formula & space group & system & method & remark & result & experiment \\
\hline
CaFe2O4-type NaTi$_{2}$O$_{4}$ & - & double counting: fixed, bands: r2scan, kelvin: 600 & r2SCAN+DMFT at 600 K with a fixed double counting, paramagnetic & - & DMFT spectral gap in the paramagnetic state 0.0 eV; largest PM-state long-lived site magnetic moment along one axis calculated with DMFT 0.30 Bohr magnetons; largest DMFT instantaneous local moment m$_{inst}$ along the spin quantisation axis 1.26 Bohr magnetons & - \\
Ti5GaSb3 & P63/mcm & temperature: 300 & r²SCAN & without scattering by electrons; metallic, and in good metals electrons carry most of the heat; the lattice part leaves out scattering by electrons, so may be too high & lattice thermal conductivity along the most conductive direction at room temperature (BTE, r2SCAN) 9.17 W m⁻¹ K⁻¹; direction-averaged phonon thermal conductivity of the isotopically pure crystal at room temperature from the Boltzmann transport equation with r2SCAN 7.09 W m⁻¹ K⁻¹; lattice thermal conductivity κ$_{a}$ at room temperature from r2SCAN BTE calculations 5.68 W m⁻¹ K⁻¹; κ$_{lat}$,b (300 K, BTE, r2SCAN) 5.68 W m⁻¹ K⁻¹; c-axis κ$_{lat}$ at room temperature from first-principles Boltzmann transport (r²SCAN) 9.17 W m⁻¹ K⁻¹ & - \\
sodium vanadium oxide (NaV$_{2}$O$_{4}$) & C2/c, No. 15 & - & spin-polarised G0W0 from HSE06 (with PBEsol+U's spin-orbit coupling added) & - & exchange splitting of the conduction band minimum from G0W0 on top of HSE06 including spin-orbit coupling 0.43 eV; HSE06+G0W0 band gap with spin-orbit coupling 2.05 eV; offset of the lowest unoccupied d level above the conduction band edge from HSE06-based G₀W₀ including spin-orbit coupling 0.00 eV & - \\
rutile GeO$_{2}$ & P4$_{2}$/mnm, No. 136 & - & AFQMC on cohesion (with the RPA's size correction) & - & AFQMC atomization energy per atom 5.07 eV per atom; correlation share of E$_{coh}$ 44 % & cohesive energy = 340.9 kcal/mol, or 4.928 eV per atom (rutile) \\
Sc3NiC4 & Immm & (001) surface, no spin & r²SCAN & - & surface energy 1.9 J/m2 & - \\
antiperovskite Sc$_{3}$InN & - & - & r²SCAN & - & net magnetization 0.0 Bohr magnetons per atom & - \\
RuAsSe & P2$_{1}$/c, No. 14 & - & r²SCAN & - & volume 18 Å³/atom & - \\
Na-Au-Bi compound Na$_{2}$AuBi & Cmcm, No. 63 & - & PBEsol-1/2 & - & difference between the minimum direct gap and the fundamental gap in PBEsol-1/2 0.06 eV & - \\
HCl & Cmc2$_{1}$, No. 36 & - & HSE & - & calculated band gap 7.3 eV & - \\
PdSeS & P212121 & - & vdW-DF3-opt2 & - & E$_{form}$ -0.3 eV per atom & - \\
zirconium nickel oxide (Zr$_{3}$NiO) & Cmcm, No. 63 & (130) surface plane, non-spin-polarized & r²SCAN & - & surface energy 1.7 J/m2 & - \\
zincblende Ge$_{0.5}$Si$_{0.5}$ & - & - & r²SCAN & - & volume 21 Å³/atom & - \\
Mn2Sn3O8 & C2/m & - & r2SCAN+U & - & E(lowest collinear) − E(spin spiral) 0.0 meV per magnetic atom; canting angle from collinear alignment of the spin spiral's closest spins that rotate relative to each other 0.00 degrees; spin-spiral rotation angle per unit length 0 ° per nm & - \\
ScIn(BO$_{3}$)$_{2}$ & R-3, No. 148 & - & r²SCAN & - & shear modulus of elasticity 82 GPa; Young's modulus (Y) 214 GPa & - \\
titanium silicide (Ti$_{5}$Si$_{4}$) & P4$_{1}$2$_{1}$2, No. 92 & (210) surface plane & r²SCAN & - & surface energy 2.1 J/m2 & - \\
cesium barium fluoride (CsBaF$_{3}$) & R3c, No. 161 & - & r2SCAN+rVV10 & - & shear modulus of elasticity 8 GPa; Young's modulus (Y) 22 GPa & - \\
Hf-Ni-Al compound HfNiAl & P-62m, No. 189 & - & r²SCAN & - & theoretical density 9.48 g/cm3; decomposition energy ΔE$_{d}$ (compound minus competing phases) -66 meV/atom; E$_{coh}$ per atom 5.54 eV per atom; total density of states (TDOS) at E$_{F}$ 0.33 per eV per atom & - \\
Tm-Mg-Ga compound TmMgGa & P-62m, No. 189 & - & r²SCAN & - & shear modulus of elasticity 56.6 GPa; Young's modulus (Y) 133 GPa & - \\
Na2H(BH4) & R3m & - & r²SCAN & - & K$_{0}$ 20 GPa & - \\
orthorhombic perovskite YScO$_{3}$ (100) & - & - & r²SCAN & - & surface energy 1.4 J/m2 & - \\
yttrium iron germanide (YFe$_{4}$Ge$_{2}$) & Pnnm, No. 58 & - & r²SCAN & - & volume 15 Å³/atom & - \\
POClF$_{2}$ (010) & Pnma, No. 62 & - & r2SCAN+rVV10 & - & surface energy 0.1 J/m2 & - \\
sodium magnesium arsenide (NaMgAs) & P4/nmm, No. 129 & - & HSE & - & calculated minimum direct band gap 1.78 eV; calculated band gap including spin-orbit coupling 1.68 eV & - \\
scandium aluminum oxide (Sc$_{3}$AlO$_{6}$) & R-3, No. 148 & (11-23) surface plane & GGA-PBEsol & - & surface energy 1.4 J/m2 & - \\